DFT results

| Crystal | Symmetry | Theory | Cl K-edge linear dichroism [Mb] | Bethe-Salpeter exciton binding energy Eb of the first Cl 1s absorption peak [eV] |
|---|---|---|---|---|
| (ClF2)(PF6) | C2/c | BSE on r²SCAN | 2.06 | 7.1 |